DFT results

Task: estimate the PBEsol result for a (001) surface slab of Mg2Zr2Zn (approximately 10 Å thick, indexed in the ordered unit cell, with Cd on the outermost Mg sites).
Answer: work function 3.7 eV

Task: estimate the r2SCAN result for the (10-11) surface of Ta7V6 (space group R-3m) (4.3 Å film).
Answer: mean distance to the nearest neighbour 2.517 Å, distance between the film's outermost nuclei 3.154 Å and shortest distance between two atoms 2.303 Å

Task: estimate the HSE06 result for the (100) face of monoclinic PbSn4Se5 (space group C2/m, no. 12) (18.3 Å thick) (remark: doubtful: the cells may differ in a second way, such as a distortion that only some of them made, so their differences needn't come from the stated change).
Answer: calculated band gap 0.4 eV

Q: What does PET-MAD-S 1.6 (machine-learned potential) give for bismuth replacing silver (Bi_Ag) in cubic Pd2AgTe4 (space group Fd-3m, no. 227) (1-in-8 replacement)?
A: The substitution energy is 0.8 eV.

Q: What does PET-MAD-S 1.6+D3(BJ) (machine-learned potential) give for tetragonal Ga2Te5 (space group I4/m, no. 87)?
A: The volume is 31 Å³ per atom.

Q: What does r2SCAN+D3(BJ)-ATM give for the (11-20) face of rhombohedral Nb2GaC (space group R-3m, no. 166) (7.8 Å thick)?
A: The work function is 3.5 eV.

Task: estimate the r2SCAN result for titanium replacing zirconium (Ti_Zr) (next to 12 Al, 3 Y and 1 Zr) in trigonal YZr3Al8 (space group P3m1, no. 156) (16.7% Ti doping).
Answer: lattice constant a 5.307 Å, lattice constant c 8.861 Å, mean distance from the doped site to its 16 nearest neighbours 3.171 Å and change in volume per atom -1.028 %

Task: estimate the r2SCAN result for neutral antisite tantalum on the aluminum sublattice (Ta_Al) (next to 5 Al, 8 Fe and 1 Ta) in tetragonal TaFe4Al3 (space group P4/mmm, no. 123) (32-atom supercell) (remark: doubtful).
Answer: mean outward shift of the defect site's first shell of neighbours 0.022 Å and largest shift of a host atom 0.073 Å

Q: What does r2SCAN give for a neutral vacant silicon site (Va_Si) (site 6 of 7) in monoclinic Ti3WGeSi7 (space group P2, no. 3) (36-atom host supercell, chemical potentials taken from the elemental phases)?
A: The defect formation energy is 2.1 eV.

Q: What does r2SCAN+D3(BJ) give for chlorine replacing sulfur (Cl_S) in hexagonal ordered InSe0.75S0.25 (space group P6_3mc, no. 186) (1-in-6 replacement)?
A: The substitution energy is 0.9 eV.

Task: estimate the HSE06 result for zinc replacing silver (Zn_Ag) in triclinic CaAu10Ag2 (space group P-1, no. 2) (1-in-4 replacement).
Answer: density of states within about 0.4 eV of the Fermi level 0.236 states/eV per atom

Q: What does v2-sregTM give for the (010) face of orthorhombic CoCrP2 (space group Pmc2_1, no. 26) (11.5 Å thick)?
A: The net moment is 0.4 μB per atom.

Q: What does r2SCAN give for MnP-type PdSi (space group Pnma)?
A: The density of states within about 0.4 eV of the Fermi level is 0.265 states/eV per atom.

Q: What does r2SCAN give for a neutral vacant gold site (Va_Au) (site 3 of 3) in tetragonal ordered SrAu2In0.5Ga1.5 (space group P-4m2, no. 115) (30-atom supercell)?
A: The mean outward shift of the defect site's first shell of neighbours is -0.113 Å and the largest shift of a host atom is 0.429 Å.

Q: What does LDA give for hexagonal NbVNi6 (space group P-6m2, no. 187) (remark: doubtful: it includes the strain energy of another functional's geometry)?
A: The energy of formation is -0.3 eV per atom.

Task: estimate the r2SCAN result for cubic In2Ge2O7 (space group Fd-3m, no. 227).
Answer: lattice constant a 9.738 Å

Task: estimate the HSE06 result for tetragonal CaSc2Pd2 (space group P4/mbm, no. 127).
Answer: density of states within about 0.4 eV of the Fermi level 0.619 states/eV per atom

Q: What does HSE06 give for Zr substituting for Sc in BaScAu (space group P4/nmm) (1 in 8)?
A: The density of states within about 0.4 eV of the Fermi level is 1.056 states/eV per atom.

Q: What does PBEsol give for neutral antisite tin on the tantalum sublattice (Sn_Ta) in trigonal Ti3TaSn2 (space group P-3m1, no. 164) (54-atom host supercell, chemical potentials taken from the elemental phases)?
A: The defect formation energy is 0.9 eV.

Q: What does r2SCAN give for SrLa2ZrO6 (space group R3)?
A: The mean electron mass is 0.70 electron masses.

Task: estimate the PBEsol result for neutral antisite molybdenum on the zirconium sublattice (Mo_Zr) (site 2 of 2) in triclinic ordered Zr1.5Ti0.5MoN3 (space group P-1, no. 2) (36-atom host supercell, chemical potentials taken from the elemental phases).
Answer: defect formation energy 2.1 eV

Task: estimate the rVV10 result for orthorhombic ordered CrW0.5Mo0.5C2 (space group Pmm2, no. 25).
Answer: density of states within about 0.4 eV of the Fermi level 0.301 states/eV per atom

Q: What does PET-OMat-S (machine-learned potential) give for KMgCuSe2 (space group P2/c)?
A: The shear modulus (Hill average) is 8.26 GPa, the Young's modulus (Hill average) is 21.70 GPa, the Poisson's ratio (Hill average) is 0.314, the longitudinal speed of sound in a polycrystal is 2.954 km/s, the transverse speed of sound in a polycrystal is 1.538 km/s and the elastic Debye temperature is 170.6 K.

Q: What does PBEsol give for FeCo7Pd4 (space group P3m1)?
A: The energy of formation is 0.1 eV per atom.